The 96 O atoms in a-InGaZnO₄ (low density, 4.75 g/cc) (quenched structure 8, no defects) was studied in LAK on r2SCAN geometries (remark: such values missed their lab check; a learned potential made the glass), where its mean size of the quadrupole coupling C_Q of ¹⁷O (over all) equals 4.12 MHz, its mean size of the quadrupole coupling C_Q of ¹⁷O (over the 74 bonded to 3 metals) equals 4.53 MHz and its mean size of the quadrupole coupling C_Q of ¹⁷O (over the 22 bonded to 4 metals) equals 2.72 MHz.